Simulation summary

Si(111), with one H on each top Si atom, etch step (*Si)SiCl3 + H(g) → *Si• + SiHCl3(g) (H• breaking the last Si-Si back bond), 1.15 nm² cell by r²SCAN+rVV10 => zero-point correction to the reaction energy (from the separated reactants to the separated products) 0.20 eV
otherwise clean silicon (001)-(2×1) surface, reaction I* + H* → HI(g) (recombinative desorption) at the two atoms of one dimer (Si-I and Ge-H), lateral cell area of 2.36 nm² by r²SCAN+rVV10 => zero-point correction to the reaction energy (to the separated products) -0.09 eV